{"formula": "Pr4OsAg", "sg": "F-43m", "xc": "r2SCAN+rVV10", "calculated density [g/cc]": 8.45, "energy relative to the most stable decomposition products [meV per atom]": 0, "total density of states (TDOS) at EF [per eV per atom]": 0.96}
{"formula": "Mn4Fe2Ga3", "sg": "C2/m", "xc": "r2SCAN", "volume [Å³/atom]": 13.6}
{"formula": "LaNi5As3", "sg": "Cmcm", "case": "interstitial hydrogen atom (H_{i})", "xc": "r2SCAN", "remark": "in a cell of 36 atoms", "Eb of one added H atom [eV]": -0.19, "ΔV on adding one H atom [Å³]": 3.3}
{"formula": "Zr3GeN", "sg": "Cmcm", "case": "(130) surface", "xc": "r2SCAN", "adsorption energy of intact H2O (r²SCAN) [eV]": -0.92}
{"formula": "Ga2GeTe", "sg": "P-4m2", "xc": "a learned potential, on slabs that it relaxed and DFT didn't", "average surface energy of the equilibrium crystal shape from slabs relaxed with a machine-learned potential rather than DFT [J m⁻²]": 0.78, "percentage area of the dominant form in the equilibrium habit, from slabs optimised with a machine-learned interatomic potential and not DFT [%]": 58, "Wulff shape flatness (MLIP-relaxed slabs, no DFT relaxation)": 1.147, "equilibrium morphology elongation (slabs optimised with an ML potential, not with DFT)": 1, "ECS sphericity from MLFF-relaxed slabs without DFT relaxation": 0.94}
{"formula": "Co3Pd", "sg": "P63/mmc", "case": "dilute Y solute", "xc": "r2SCAN", "E_sol(Y) [eV]": 0.78, "dissolution energy of yttrium at saturation [eV]": 4.20, "V(cell with one Y solute) − V(pristine cell) [Å³]": 15.5}
{"formula": "Li2MgZrO4", "sg": "Imm2", "xc": "HSE06", "computed min. direct gap [eV]": 4.95, "computed band gap in the presence of spin-orbit coupling [eV]": 4.72}
{"formula": "Sr3FeTiO7", "sg": "I4mm", "xc": "r2SCAN", "remark": "the magnetic order is undecided", "magnetization M [μB/atom]": 0.32}
{"formula": "La23PdAl72", "sg": "P-6m2", "xc": "r2SCAN", "volume [Å³/atom]": 22.1}
{"formula": "CsSb3O8", "sg": "C2/c", "xc": "r2SCAN", "volume [Å³/atom]": 18.8}
{"formula": "HfTi4N4", "sg": "I4/m", "case": "(001) surface", "xc": "RPBE", "adsorption energy of intact CO (RPBE) [eV]": -2.33}
{"formula": "SnGe2O6", "sg": "C2/c", "case": "interstitial gallium atom (Ga_{i})", "xc": "the study of a defect (r2SCAN, against HSE06's band edges, with one trapped carrier's self-interaction removed)", "defect formation energy at mid-gap under the most favorable growth conditions [eV]": -1.18, "ΔEf of the interstitial (EF at mid-gap, μ of the pure element) [eV]": -2.31}
{"formula": "CsHf4S8", "sg": "R-3m", "case": "neutral vacancy on the sulfur sublattice (VS), S-rich growth conditions", "xc": "r2SCAN+rVV10", "defect formation enthalpy ΔHf [eV]": 4.47}
{"formula": "ZrAu3", "sg": "Pmmn", "case": "(100) surface, slab: large", "xc": "r2SCAN", "r²SCAN ΔE_ads(Cl) [eV]": -1.94}
{"formula": "ludwigite-type Ni5HfO4(BO3)2", "case": "neutral vacancy on the oxygen sublattice (VO)", "xc": "r2SCAN+U", "change in total cell magnetization due to one vacancy [Bohr magnetons]": 0.00}
{"formula": "Li5InSe4", "sg": "P2_1/m", "xc": "r2SCAN", "clamped-ion permittivity ε∞ computed with the r2SCAN functional": 5.02}